Computed values

ωB97M-V//r2SCAN+rVV10 run on imidazole adsorbed on β-Si3N4(0001) with 6.0 NH2 and 6.0 NH per nm², molecular adsorption, coverage 0.67 nm⁻² (remark: not checked against measurements) finished: adsorption energy (negative if bound) = -0.60 eV
LAK on r2SCAN geometries run on In-Ga-Zn oxide (amorphous, 1:1:2 metal atomic ratio), Zn atom (bonded to 4 O; 3.90 Å from the defect) at interstitial H (charge -1; as a hydroxyl; nearest metals Zn at 2.5 Å, Zn at 2.6 Å, Ga at 2.9 Å, In at 3.4 Å and Ga at 3.5 Å) (remark: such values missed their lab check; a learned potential made the glass; metals trap two of the electrons, and in HSE06 such forms are almost never as stable as charge +1) finished: quadrupole coupling C_Q of ⁶⁷Zn = 23.7 MHz